Simulation summary

We ran r2SCAN, with a core hole on monoclinic ZrTe2Br5 (C2/m, No. 12) and found that its site-averaged tellurium 3d5/2 XPS binding energy calculated with a core hole is 572.78 eV and its range of Te 3d5/2 core-level binding energies across sites is 0.36 eV.